Calculated properties

According to transition-state theory on r2SCAN+rVV10, the etch step (*O)3SiF + H2O(g) → (*O)2SiF(OH) + *OH (H2O breaking the Si-O back bond) on (101) α-cristobalite SiO2 bearing 4.9 NH2 groups per nm² (1.63 nm² supercell) (remark: this method missed its lab check on barriers; the surface is metastable, as it has a lower form) has a log base 10 of the number of barrier crossings per second per open site from the gas at 25 °C and 1 Torr of -12.1, a log base 10 of the number of barrier crossings per second per open site from the gas at 250 °C and 1 Torr of -6.3, a log base 10 of the number of barrier crossings per second per open site from the gas at 600 °C and 1 Torr of -3.1, a log10(k/s⁻¹) for barrier crossing from the adsorbed state at 25 °C of -9.4, a log10(k/s⁻¹) for barrier crossing from the adsorbed state at 250 °C of -0.4 and a log10(k/s⁻¹) for barrier crossing from the adsorbed state at 600 °C of 4.3.
According to transition-state theory on rev-vdW-DF2//r2SCAN+rVV10, the reaction S-H* + Si2Cl6 → S-Si(SiCl3)Cl2* + HCl (first ligand exchange; SiCl3 = trichlorosilyl) on Ge(100)-(2×1) with SH-Ge-Ge-H dimers, all oriented the same way along the row (surface cell area 1.28 nm²) (remark: r2SCAN+rVV10 missed its lab check on barriers) has a decadic logarithm of the rate per available site in 1/s, from the gas phase over the barrier, at 1 Torr and 100 °C of -7.2, a decadic logarithm of the rate per available site in 1/s, from the gas phase over the barrier, at 1 Torr and 200 °C of -5.8, a decadic logarithm of the rate per available site in 1/s, from the gas phase over the barrier, at 1 Torr and 300 °C of -4.8, a decadic logarithm of the rate per available site in 1/s, from the gas phase over the barrier, at 1 Torr and 400 °C of -4.1, a log10(k/s⁻¹) from the adsorbed state at 100 °C of 0.7 and a log10(k/s⁻¹) from the adsorbed state at 200 °C of 3.0.